wurtzite SiC by HSE06@PBE → calculated bandgap energy 3.20 eV; vs expt.: band gap 3.2 eV (2H)
3R-MoS2 in R3m by rVV10 → calculated bandgap energy 0.82 eV
ScAlN2 in R-3m by HSE06 hybrid DFT → calculated bandgap energy 1.94 eV
BN, (110) thin film, roughly 9 Å in thickness, outermost B sites occupied by Al by r2SCAN meta-GGA → calculated bandgap energy 0.49 eV